Calculated properties

DFT-r2SCAN gives Sc2Ti2MoAl3 [F222] (remark: doubtful: it includes the strain energy of another functional's geometry) a ΔE_mix vs. I4/mmm Sc4MoAl3 and I4/mmm Ti4MoAl3 of 16.42 meV per atom.